Computed values

With PBEsol on HSE06 geometries, we obtain for Mg<sub>Hf</sub>-Ti<sub>Hf</sub> in monoclinic HfO<sub>2</sub> in P2<sub>1</sub>/c, no. 14 (charge -1, spin 1/2, about C1 symmetry, nucleus: O with 3 Hf at 2.03 to 2.16 Å, 2.9 Å from the atom with the most spin) (remark: this charge is never the stable one) an isotropic ¹⁷O hyperfine coupling a of -2.63 MHz, an axial ¹⁷O hyperfine coupling b (A∥ = a + 2b) of -6.89 MHz, a quadrupole coupling eQVzz/h of ¹⁷O of -0.88 MHz and a net spin on the atom (in its Voronoi cell) of 0.043 electrons.
With ωB97M-V/SMD//B3LYP-D4, we obtain for Si–O bond cleavage in Si(OH)<sub>3</sub>-OH via acid hydrolysis with H<sub>3</sub>O⁺ in water (6 further explicit waters, etchant at 1 mol/L, associative path) (remark: this method missed its lab check; probably too high, as the hydronium must stay beside the bond) a Gibbs energy of the reactant complex relative to the separated reactants (25 °C) of 15.7 kJ/mol, a Gibbs energy of the first intermediate relative to the separated reactants (adduct, 25 °C) of 58.5 kJ/mol, a Gibbs energy of the second intermediate relative to the separated reactants (adduct, 25 °C) of 60.6 kJ/mol, a Gibbs energy of the third transition state relative to the separated reactants (Si-O breaks, 25 °C) of 61.5 kJ/mol and a Gibbs energy of the product complex relative to the separated reactants (25 °C) of 18.2 kJ/mol.